Task: estimate the AM05 result for Tl2SrPbI6 [C2/m].
Answer: atomic volume 41.2 Å³/atom